Simulation summary

[PBEsol] La2CuAg (space group R3m): frequency of the lowest Γ-point optical mode (negative values denote imaginary frequencies) = 54.75 cm^-1
[HSE06] Cs2SnCl2I2 (space group I4/mmm): theoretical minimum direct energy gap = 2.165 eV; vs expt.: band gap 2.62 eV
[r²SCAN] Ge6SiC (space group P3m1), -1.5% biaxial strain in the (0001) plane: a = 3.756 Å, c lattice constant = 12.61 Å, mass density = 5.132 g/cm^3, mean nearest-neighbor separation = 2.248 Å, minimum first-shell distance around Si = 2.334 Å, maximum first-shell bond length around silicon = 2.382 Å
[PBEsol] CuLaO3 (space group Ama2, #40) (remark: doubtful): average high-frequency dielectric constant = 7.263, long-wavelength index of refraction (isotropic average) = 2.695